Relaxed structures from a DFT study of C on O's site next to Si on Al's site in Al2O3 (R-3c)

They can include metastable forms, forms that only their symmetry keeps from distorting, and reference structures, such as a clean host or a free molecule. Many lattices were held, and may come from another functional. Learned potentials proposed many of the starting structures, and made any amorphous part.

A supercell with the defect (75 Al, 1 C, 113 O and 1 Si atoms, charge +1, net moment 2 μB), relaxed in HSE06:
190
Lattice="4.7596 10.9917 -4.3321 7.1393 -9.6178 -4.3321 -11.8989 -1.374 -4.3321" pbc="T T T"
Al 0.012 0.005 -11.06
Al 0.002 -2.745 -10.58
Al -2.374 1.373 -10.577
Al 2.391 1.37 -10.588
O 4.054 -1.266 -9.772
O 6.235 0.004 -9.759
O 4.048 1.261 -9.754
O -3.116 5.376 -9.752
O -3.108 -5.381 -9.749
O -0.923 -4.12 -9.743
O -3.11 -2.858 -9.743
O 1.657 -2.86 -9.748
O -0.725 -1.263 -9.735
O -3.303 0.001 -9.742
O 1.467 -0.001 -9.747
O -0.723 1.263 -9.738
O -3.106 2.859 -9.742
O 1.656 2.857 -9.748
O -0.921 4.126 -9.744
Al -4.76 -5.496 -8.917
Al 0 -5.495 -8.907
Al -2.378 -1.371 -8.906
Al 2.389 -1.375 -8.911
Al 7.146 -1.374 -8.905
Al -4.764 2.75 -8.91
Al 0.004 2.746 -8.903
Al 4.759 2.751 -8.902
Al -2.436 6.842 -8.904
Al -4.748 -8.244 -8.423
Al -2.375 -4.126 -8.428
Al 2.378 -4.124 -8.421
Al -4.763 0.008 -8.431
Al 0.001 -0.002 -8.415
Al 4.764 0.004 -8.424
Al 9.526 0.014 -8.379
Al -2.382 4.107 -8.422
Al 2.376 4.114 -8.424
Al -4.763 8.254 -8.422
O 0.838 6.871 -7.665
O -1.611 8.112 -7.654
O -3.823 -9.618 -7.579
O -1.641 -8.358 -7.58
O -6.401 -8.35 -7.576
O -4.025 -6.758 -7.583
O 0.732 -6.763 -7.583
O -6.213 -5.487 -7.567
O -1.456 -5.498 -7.582
O 3.302 -5.499 -7.582
O -4.035 -4.237 -7.584
O 0.726 -4.235 -7.58
O 5.487 -4.233 -7.586
O -6.419 -2.646 -7.592
O -1.665 -2.64 -7.565
O 3.111 -2.635 -7.589
O 7.867 -2.635 -7.585
O -3.84 -1.369 -7.583
O 0.921 -1.376 -7.578
O 5.685 -1.372 -7.59
O 10.447 -1.369 -7.57
O -6.409 -0.121 -7.575
O -1.656 -0.115 -7.571
O 3.112 -0.114 -7.59
O 7.868 -0.109 -7.574
O -4.033 1.484 -7.577
O 0.729 1.484 -7.577
O 5.492 1.488 -7.584
O 10.261 1.494 -7.557
O -6.219 2.748 -7.587
O -1.457 2.745 -7.577
O 3.302 2.747 -7.583
O 8.066 2.756 -7.571
O -4.034 4.011 -7.581
O 0.725 4.008 -7.584
O 5.484 4.013 -7.582
O -6.41 5.608 -7.579
O -1.667 5.599 -7.582
O 3.081 5.619 -7.577
O -3.832 6.875 -7.578
O -6.403 8.134 -7.573
O -4.008 9.726 -7.585
Al -4.765 -2.741 -6.816
Al -7.146 1.377 -6.751
Al -7.141 -6.871 -6.739
Al -2.372 -6.874 -6.739
Al 2.38 -6.862 -6.736
Al -0.001 -2.748 -6.738
Al 4.76 -2.746 -6.746
Al 9.519 -2.747 -6.739
Al -2.381 1.376 -6.739
Al 2.38 1.371 -6.742
Al 7.14 1.38 -6.737
Al -4.765 5.495 -6.736
Al -0.016 5.48 -6.741
Al 4.755 5.495 -6.739
Al -2.355 9.619 -6.744
Al -4.748 -5.518 -6.272
Al 0 -5.496 -6.259
Al 4.761 -5.496 -6.257
Al -7.166 -1.382 -6.276
Al -2.385 -1.375 -6.255
Al 2.376 -1.376 -6.262
Al 7.139 -1.372 -6.259
Al -0.002 2.739 -6.255
Al -9.518 2.751 -6.262
Al -4.759 2.759 -6.268
Al 4.757 2.75 -6.258
Al 7.13 6.865 -6.265
Al 2.421 -9.581 -6.209
Al -2.384 6.842 -6.246
Al 2.398 6.88 -6.24
O 4.061 -9.713 -5.367
O 1.654 -8.124 -5.409
O 6.423 -8.124 -5.406
O -0.922 -6.866 -5.412
O 3.84 -6.869 -5.413
O -3.11 -5.61 -5.421
O 1.65 -5.606 -5.417
O 6.412 -5.604 -5.416
O -5.491 -3.994 -5.385
O -0.735 -4.011 -5.414
O 4.031 -4.011 -5.416
O -8.065 -2.759 -5.423
O -3.357 -2.782 -5.417
O 1.451 -2.749 -5.416
O 6.216 -2.748 -5.419
O -10.235 -1.483 -5.412
O -5.497 -1.536 -5.426
O -0.744 -1.491 -5.403
O 4.028 -1.488 -5.423
O -7.86 0.109 -5.417
O -3.129 0.089 -5.398
O 1.65 0.111 -5.416
O 6.409 0.112 -5.414
O -10.434 1.379 -5.415
O -5.693 1.386 -5.431
O -0.931 1.365 -5.411
O 3.836 1.374 -5.418
O -7.869 2.637 -5.418
O -3.114 2.624 -5.412
O 1.649 2.638 -5.417
O 6.407 2.636 -5.414
O -5.49 4.234 -5.416
O -0.731 4.232 -5.417
O 4.024 4.239 -5.422
O -3.305 5.485 -5.414
O 1.45 5.51 -5.438
O 6.214 5.495 -5.418
O -0.728 6.762 -5.43
O 4.037 6.762 -5.41
O 1.67 8.35 -5.395
O 6.414 8.354 -5.412
O 3.865 9.63 -5.395
Al 4.776 -8.223 -4.551
Al -2.372 -4.137 -4.575
Al 2.376 -4.123 -4.578
Al -9.511 0.005 -4.572
Al -4.802 0.039 -4.624
Al 0.003 -0.003 -4.569
Al 4.755 -0.002 -4.587
Al -2.381 4.112 -4.569
Al 2.375 4.126 -4.58
Al 4.772 8.243 -4.558
Si -4.819 -2.837 -4.189
Al 2.381 -6.866 -4.085
Al 4.75 -2.757 -4.103
Al -0.001 -2.75 -4.09
Al -7.147 1.384 -4.097
Al -2.377 1.367 -4.082
Al 2.38 1.377 -4.095
Al -0.004 5.498 -4.092
Al 4.759 5.497 -4.092
O 0.916 -4.125 -3.251
O 3.103 -2.864 -3.254
O -6.189 -0.014 -3.27
O 3.3 -0.004 -3.253
O 3.108 2.862 -3.254
O 0.923 4.128 -3.256
O 3.106 5.388 -3.255
O 3.108 -5.383 -3.25
O -1.657 -2.869 -3.236
C -4.059 -1.469 -3.244
O 0.727 -1.263 -3.246
O -1.44 0.012 -3.231
O -4.029 1.246 -3.244
O 0.736 1.267 -3.246
O -1.651 2.858 -3.248
Al 2.376 -1.384 -2.411
Al 0.003 2.755 -2.408
Al -2.29 -1.349 -2.327
Al 0.027 0.023 -1.918

A supercell with the defect (75 Al, 1 C, 113 O and 1 Si atoms, charge +1), relaxed in HSE06:
190
Lattice="4.7596 10.9917 -4.3321 7.1393 -9.6178 -4.3321 -11.8989 -1.374 -4.3321" pbc="T T T"
Al 0.014 0.005 -11.06
Al 0.004 -2.743 -10.58
Al -2.373 1.373 -10.579
Al 2.398 1.369 -10.593
O 6.363 -0.013 -9.932
O 1.663 -2.855 -9.752
O 4.082 -1.248 -9.771
O -3.11 5.378 -9.752
O -3.11 -5.377 -9.748
O -0.923 -4.114 -9.741
O -3.11 -2.855 -9.744
O -0.724 -1.26 -9.728
O -3.302 -0.001 -9.742
O 1.472 0.001 -9.748
O 4.07 1.249 -9.747
O -0.723 1.261 -9.734
O -3.104 2.858 -9.741
O 1.659 2.852 -9.744
O -0.918 4.127 -9.745
Al -4.762 -5.491 -8.918
Al 0 -5.483 -8.906
Al -2.381 -1.372 -8.901
Al 2.387 -1.373 -8.915
Al 7.168 -1.372 -8.927
Al -4.76 2.746 -8.907
Al 0.005 2.745 -8.902
Al 4.768 2.754 -8.904
Al -2.423 6.848 -8.908
Al -4.748 -8.242 -8.423
Al -2.38 -4.121 -8.425
Al 2.378 -4.115 -8.426
Al -4.765 0.005 -8.43
Al -0.004 -0.002 -8.411
Al 4.726 0.006 -8.41
Al 9.535 0.012 -8.388
Al -2.381 4.109 -8.423
Al 2.379 4.104 -8.424
Al -4.76 8.254 -8.423
O 0.85 6.845 -7.662
O -1.581 8.121 -7.664
O -3.825 -9.619 -7.579
O -6.399 -8.351 -7.574
O -1.658 -8.351 -7.581
O -4.028 -6.753 -7.582
O 0.722 -6.737 -7.584
O -6.213 -5.483 -7.572
O -1.462 -5.491 -7.58
O 3.306 -5.477 -7.582
O -4.038 -4.226 -7.578
O 0.725 -4.222 -7.584
O 5.491 -4.227 -7.589
O -6.428 -2.649 -7.607
O -1.673 -2.636 -7.558
O 3.114 -2.625 -7.598
O 7.868 -2.634 -7.584
O -3.843 -1.369 -7.577
O 0.917 -1.375 -7.577
O 5.69 -1.354 -7.624
O 10.454 -1.369 -7.564
O -6.415 -0.122 -7.587
O -1.667 -0.112 -7.557
O 3.098 -0.112 -7.589
O 7.872 -0.108 -7.589
O -4.032 1.476 -7.57
O 0.724 1.481 -7.573
O 5.506 1.471 -7.607
O 10.262 1.492 -7.559
O -6.217 2.744 -7.585
O -1.458 2.746 -7.576
O 3.308 2.737 -7.584
O 8.069 2.755 -7.572
O -4.031 4.008 -7.581
O 0.728 3.999 -7.584
O 5.49 4.005 -7.579
O -6.403 5.607 -7.577
O -1.662 5.601 -7.583
O 3.091 5.598 -7.572
O -3.818 6.884 -7.575
O -6.4 8.134 -7.57
O -4.005 9.728 -7.586
Al -4.787 -2.732 -6.813
Al 4.763 -2.739 -6.757
Al -2.335 9.64 -6.768
Al -7.136 -6.87 -6.74
Al -2.377 -6.87 -6.738
Al 2.372 -6.819 -6.736
Al -0.007 -2.745 -6.736
Al 9.522 -2.746 -6.739
Al -7.147 1.371 -6.749
Al -2.382 1.387 -6.734
Al 2.373 1.374 -6.735
Al 7.147 1.376 -6.743
Al -4.757 5.493 -6.738
Al -0.011 5.47 -6.741
Al 4.765 5.488 -6.735
Al 2.449 -9.497 -6.26
Al -4.745 -5.515 -6.272
Al -0.006 -5.492 -6.262
Al 4.764 -5.49 -6.257
Al -7.175 -1.38 -6.281
Al 2.369 -1.376 -6.261
Al 7.146 -1.37 -6.271
Al -4.767 2.749 -6.259
Al -0.006 2.734 -6.252
Al 4.758 2.747 -6.257
Al -9.523 2.753 -6.261
Al 7.135 6.863 -6.263
Al -2.392 -1.369 -6.246
Al -2.372 6.845 -6.246
Al 2.41 6.857 -6.233
O -5.519 -1.545 -5.451
O 4.063 -9.712 -5.382
O 1.654 -8.102 -5.406
O 6.421 -8.124 -5.407
O -0.921 -6.87 -5.413
O 3.842 -6.855 -5.405
O -3.105 -5.611 -5.421
O 1.648 -5.595 -5.417
O 6.412 -5.601 -5.416
O -5.477 -3.998 -5.385
O -0.734 -4.014 -5.415
O 4.032 -4.005 -5.42
O -8.066 -2.759 -5.424
O -3.353 -2.767 -5.379
O 1.452 -2.748 -5.416
O 6.216 -2.741 -5.431
O -10.242 -1.486 -5.413
O -0.747 -1.496 -5.401
O 4.029 -1.484 -5.438
O -7.878 0.114 -5.432
O 1.643 0.109 -5.414
O 6.411 0.109 -5.424
O -10.439 1.38 -5.416
O -5.703 1.381 -5.428
O -0.946 1.357 -5.409
O 3.836 1.37 -5.425
O -7.875 2.647 -5.417
O -3.117 2.618 -5.414
O 1.646 2.633 -5.416
O 6.409 2.632 -5.418
O -5.488 4.237 -5.416
O -0.732 4.228 -5.418
O 4.028 4.231 -5.418
O -3.3 5.489 -5.417
O 1.453 5.497 -5.434
O 6.221 5.489 -5.416
O 4.048 6.749 -5.403
O -0.718 6.759 -5.434
O 1.698 8.323 -5.376
O 6.417 8.35 -5.41
O 3.863 9.618 -5.393
O -3.158 0.049 -5.329
Al 4.776 -8.225 -4.557
Al -2.358 -4.15 -4.559
Al 2.38 -4.119 -4.575
Al -9.518 0.003 -4.577
Al -4.868 0.004 -4.564
Al -0.008 -0.008 -4.563
Al 4.755 -0.003 -4.591
Al -2.382 4.11 -4.57
Al 2.378 4.119 -4.576
Al 4.775 8.237 -4.556
Si -4.782 -2.852 -4.181
Al 2.388 -6.864 -4.084
Al 0.007 -2.757 -4.087
Al 4.747 -2.756 -4.112
Al -7.169 1.412 -4.102
Al -2.397 1.358 -4.068
Al 2.373 1.372 -4.092
Al 0 5.498 -4.092
Al 4.763 5.493 -4.088
O 3.104 -2.862 -3.256
C -4.039 -1.421 -3.291
O 3.294 -0.008 -3.258
O -6.261 0.054 -3.271
O 3.105 2.86 -3.256
O 0.922 4.126 -3.254
O 3.107 5.387 -3.253
O 3.113 -5.382 -3.248
O 0.924 -4.132 -3.249
O -1.627 -2.907 -3.229
O 0.725 -1.268 -3.245
O -1.452 -0.007 -3.226
O -4.043 1.317 -3.233
O 0.727 1.263 -3.247
O -1.654 2.859 -3.248
Al 2.371 -1.385 -2.41
Al -0.001 2.752 -2.408
Al -2.308 -1.411 -2.334
Al 0.011 0.012 -1.917
